With OFR2, we obtain for MoRh2 (space group Cmcm) a near-Fermi-level density of states (DOS, window half-width ≈ 0.2 eV) of 0.730 states/eV per atom. Calculations on Pd3WTi4 (space group P4/mmm, #123) with HSE06 hybrid DFT yield a near-Fermi-level density of states (DOS, window half-width ≈ 0.2 eV) of 0.755 states/eV per atom. Calculations on Al4Cu2Ag (space group Cmmm, #65) with HSE06 hybrid DFT yield a near-Fermi-level density of states (DOS, window half-width ≈ 0.2 eV) of 0.243 states/eV per atom. Calculations on YAl2 (space group I4/mmm, #139) (using the Mg2Y cell parameters) with WC+SOC yield a near-Fermi-level density of states (DOS, window half-width ≈ 0.2 eV) of 0.908 states/eV per atom and an avg. Fermi velocity v_F of 4.904 10⁵ m/s. With GGA-PBEsol, we obtain for ordered Mo0.375W0.625 (space group Pmm2, #25) (using the Nb3W5 cell parameters) a near-Fermi-level density of states (DOS, window half-width ≈ 0.2 eV) of 0.405 states/eV per atom. Calculations on BaMgCu2 (space group R-3m) with SOGGA yield a near-Fermi-level density of states (DOS, window half-width ≈ 0.2 eV) of 0.567 states/eV per atom and an avg. Fermi velocity v_F of 5.057 10⁵ m/s. Calculations on SnAl3Ru4 (space group Pmmm, #47) with SCAN+rVV10 yield a near-Fermi-level density of states (DOS, window half-width ≈ 0.2 eV) of 0.686 states/eV per atom. Calculations on VW2TaP4 (space group P-6m2, #187) with WC yield a near-Fermi-level density of states (DOS, window half-width ≈ 0.2 eV) of 0.474 states/eV per atom. Calculations on NiPdZn2As2 (space group P-4m2) (+1.5% uniaxial strain along [100]) with HSE12s yield a near-Fermi-level density of states (DOS, window half-width ≈ 0.2 eV) of 0.221 states/eV per atom, an energy relative to the unstrained structure of 0.932 meV atom⁻¹ and an axial stress under uniaxial loading (tensile positive) of 1.379 GPa. Calculations on La3CSb (space group Pm-3m, #221) with HISS+SOC yield a near-Fermi-level density of states (DOS, window half-width ≈ 0.2 eV) of 0.572 states/eV per atom. With r2SCAN+SOC, we obtain for Hf2Mo3Pt (space group R-3m) (on the lattice of Hf2Ta3Pt) a near-Fermi-level density of states (DOS, window half-width ≈ 0.2 eV) of 0.987 states/eV per atom. With BEEF-vdW, we obtain for Sn2Au2Ca (space group P2_1/m, #11) (remark: doubtful) a near-Fermi-level density of states (DOS, window half-width ≈ 0.2 eV) of 0.362 states/eV per atom. With GGA-PBEsol, we obtain for ZnPt3 (space group I4/mmm, #139) (using the Ir3Zn cell parameters) a near-Fermi-level density of states (DOS, window half-width ≈ 0.2 eV) of 1.040 states/eV per atom, an avg. Fermi velocity v_F of 2.883 10⁵ m/s, an intraband plasma frequency ω_p (isotropic average) of 4.831 eV, an ab-plane unscreened plasma frequency of 4.989 eV, a directionally averaged resistivity–mean free path product of 8.813 10⁻¹⁶ Ω m² and a (ρλ)_ab of 7.515 10⁻¹⁶ Ω m². Calculations on Zr2La3N4 (space group P-3m1, #164) with LDA (VWN)+SOC yield a near-Fermi-level density of states (DOS, window half-width ≈ 0.2 eV) of 0.438 states/eV per atom. With r2SCAN meta-GGA, we obtain for InAgMg (space group F-43m, #216) a near-Fermi-level density of states (DOS, window half-width ≈ 0.2 eV) of 0.389 states/eV per atom, an avg. Fermi velocity v_F of 11.35 10⁵ m/s, a VRH shear modulus G of 17.06 GPa, an E_Hill of 46.66 GPa, an elastic stiffness coefficient c11 of 79.10 GPa and an elastic stiffness coefficient c12 of 48.32 GPa. Calculations on SnCdRhRu (space group F-43m, #216) with GGA-PBEsol yield a near-Fermi-level density of states (DOS, window half-width ≈ 0.2 eV) of 0.351 states/eV per atom, an avg. Fermi velocity v_F of 6.570 10⁵ m/s, a VRH shear modulus G of 80.94 GPa, an E_Hill of 212.1 GPa, an elastic stiffness coefficient c11 of 268.3 GPa and an elastic stiffness coefficient c12 of 145.6 GPa.